Calculated properties

formula & theory & result \\
\hline
H$_3$CO–Si(O)(O)–Si–PH$_2$ surface dimer under −1.5% strain & Quantum ESPRESSO (PBE, equivalent core) & Si 2p CLS (left atom) 3.11 eV; Si 2p chemical shift for the right-hand atom 0.45 eV \\
Si–Si dimer with its dangling bonds capped by –H (left) and –CH$_3$ (right) under an applied strain of +1% & VASP (PBE, half hole) & Si 2p CLS (left atom) 0.25 eV \\